DFT results

1. HfZr<sub>2</sub> in #191, (10-11) face, film thickness 10.0 Å: r2SCAN+SOC specific surface energy 1.9 J m-2
2. Y<sub>4</sub>CuIn in #11, (0 1 0) face, film thickness 10.4 Å: DFT-PBEsol specific surface energy 1.2 J m-2
3. Mg<sub>2</sub>YSi<sub>2</sub> in #123: LAK mean density of states in a window of roughly ±0.4 eV centred on E<sub>F</sub> 0.295 states/eV per atom
4. Sc<sub>5</sub>GeS<sub>5</sub> in #12, (1 0 0) face, film thickness 11.0 Å: hybrid DFT (HSE06) (remark: doubtful: it includes the strain energy of another functional's geometry) specific surface energy 1.6 J m-2
5. SrCa<sub>2</sub>TeO<sub>6</sub> in #148: hybrid DFT (HSE06) cell parameter a 5.913 angstrom, unit-cell edge length c 14.13 angstrom
6. RbKPb<sub>2</sub>Sb<sub>2</sub> in #8: hybrid DFT (HSE06) computed energy gap 0.6 eV
7. AuCuIn in #107: DFT (r2SCAN) cell parameter a 3.464 angstrom, unit-cell edge length c 8.538 angstrom
8. Ti3C2N in Immm: r2SCAN-L mean density of states in a window of roughly ±0.2 eV centred on E<sub>F</sub> 0.267 states/eV per atom
9. WPd<sub>8</sub> in #139, (1 1 0) face, film thickness 5.8 Å: DFT (r2SCAN) mean density of states in a window of roughly ±0.2 eV centred on E<sub>F</sub> 0.665 states/eV per atom
10. V<sub>6</sub>IrGe in #200, zinc-on-germanium substitution (Zn<sub>Ge</sub>), sublattice concentration 1/4: hybrid DFT (HSE06) mean density of states in a window of roughly ±0.4 eV centred on E<sub>F</sub> 0.638 states/eV per atom
11. Mg<sub>2</sub>Zn<sub>4</sub>Se<sub>5</sub>Te in #8: MACE-MPA-0 (machine-learned potential) E<sub>f</sub> -0.8 eV atom⁻¹
12. Ruddlesden-Popper Ba<sub>2</sub>ZrO<sub>4</sub>, silicon-on-oxygen substitution (SiO) (next to 1 Zr), sublattice concentration 1/20: r2SCAN+rVV10 energy of substitution 8.9 eV
13. Ca<sub>2</sub>V<sub>2</sub>O<sub>7</sub> in #12, (1 1 0) face, film thickness 5.6 Å: DFT (r2SCAN) ionization potential (IP) 7.1 eV
14. La<sub>3</sub>GaO in #123, (1 1 0) face, film thickness 10.7 Å: DFT (LDA) mean density of states in a window of roughly ±0.2 eV centred on E<sub>F</sub> 0.990 states/eV per atom
15. YbFe4Ge2 in P42/mnm, (100) surface, 3.5 Å film: hybrid DFT (HSE06) mean density of states in a window of roughly ±0.2 eV centred on E<sub>F</sub> 0.380 states/eV per atom, spin polarisation in the vicinity of the Fermi level -0.32 %, maximum site-projected spin moment 2.963 μB
16. Ti<sub>3</sub>Te<sub>4</sub>, film, in (110) orientation,, approximately 7 Å thick: TASK ionization potential (IP) 4.2 eV
17. Ba2CaPd3Bi4 in P-4m2, neutral Bi vacancy (site 3 of 3), 30-atom cell: DFT-PBEsol mean density of states in a window of roughly ±0.4 eV centred on E<sub>F</sub> 0.492 states/eV per atom
18. CsSbF4 in C2: HSE03 computed energy gap 5.5 eV
19. YAuIn in P31m: DFT (r2SCAN) mean density of states in a window of roughly ±0.4 eV centred on E<sub>F</sub> 0.397 states/eV per atom
20. Sn<sub>3</sub>Si<sub>5</sub>Ge<sub>8</sub> in #6, antimony-on-tin substitution (SbSn) (site 1 of 3), sublattice concentration 1/6: DFT (r2SCAN) cell parameter a 7.062 angstrom, length of lattice vector b 4.072 angstrom, unit-cell edge length c 13.58 angstrom, mean dopant–neighbour distance over the 4 closest atoms 2.657 angstrom, relative change in mean atomic volume 0.423 %
21. PtCu3 in Pm-3m, Be substituting for Cu, 1 in 24: DFT (r2SCAN) cell parameter a 3.674 angstrom, mean dopant–neighbour distance over the 12 closest atoms 2.570 angstrom, relative change in mean atomic volume -0.763 %
22. Ag<sub>9</sub>Zn<sub>2</sub>Al in #123, neutral zinc antisite on the silver site (ZnAg) (site 2 of 4), supercell size: 24 atoms: hybrid DFT (HSE06) mean density of states in a window of roughly ±0.4 eV centred on E<sub>F</sub> 0.271 states/eV per atom
23. InGa<sub>3</sub>Sb<sub>4</sub> in #25, neutral gallium antisite on the antimony site (GaSb) (next to 4 Ga), 32-atom supercell, referenced to the pure elements: MACE-MPA-0 (machine-learned potential) energy of formation 0.7 eV
24. Mg<sub>5</sub>CuO<sub>6</sub> in #12, iron-on-copper substitution (FeCu), sublattice concentration 1/4: DFT (r2SCAN) cell parameter a 5.213 angstrom, length of lattice vector b 8.863 angstrom, unit-cell edge length c 5.214 angstrom, mean dopant–neighbour distance over the 4 closest atoms 2.060 angstrom, relative change in mean atomic volume 0.234 %
25. ZrPd<sub>2</sub>In in #123: DFT-PBEsol atomic volume 18 A^3/atom
26. Pd<sub>8</sub>CuIn<sub>2</sub>, film, in (100) orientation,, ~13 Å thick, indexed on the ordered crystal's axes, outermost In replaced by Ga: DFT-PBEsol mean density of states in a window of roughly ±0.2 eV centred on E<sub>F</sub> 0.598 states/eV per atom
27. BaPd5Au7 in Imm2: r2SCAN+SOC mean density of states in a window of roughly ±0.4 eV centred on E<sub>F</sub> 0.473 states/eV per atom
28. Li3In2 in R-3m, (10-11) surface, 3.9 Å film: DFT (r2SCAN) (remark: doubtful: it includes the strain energy of another functional's geometry) specific surface energy 0.7 J m-2
29. K2UO4 in I4/mmm, (001) surface, 19.8 Å film: r2SCAN+D3(BJ)-ATM specific surface energy 0.3 J m-2
30. Ba<sub>2</sub>VO<sub>4</sub> in #14: B3PW91 (remark: doubtful) computed largest energy gap near the Fermi level 2.676 eV
31. ScAuGa in P-6m2: DFT (LDA) mean density of states in a window of roughly ±0.4 eV centred on E<sub>F</sub> 0.539 states/eV per atom
32. Ag5CuAl4 in Pm, Au substituting for Ag (site 4 of 5), 1 in 20: hybrid DFT (HSE06) mean density of states in a window of roughly ±0.4 eV centred on E<sub>F</sub> 0.231 states/eV per atom